DFT results

With DFT-r2SCAN, we obtain for an O atom (bonded to 3 In and 1 Zn; 2.66 Å from the defect) at an O vacancy holding one H (charge +1; as H on metal; the missing O was bonded to 2 Ga and 1 Zn; nearest metals Ga at 1.8 Å, Ga at 2.0 Å, Zn at 2.7 Å, Zn at 2.9 Å and Zn at 3.2 Å) in amorphous InGaZnO4 (cooled at 3 K/ps) (remark: not checked against measurements; a learned potential made the glass; without the cell's charged background, about 0.2 eV higher per unit of positive charge; with the core hole its sign may differ) an initial-state O 1s core-level binding energy shift relative to the O average in the defect-free film of -0.12 eV and an O 1s BE shift (initial state only, same atom, defective minus pristine) of -0.25 eV.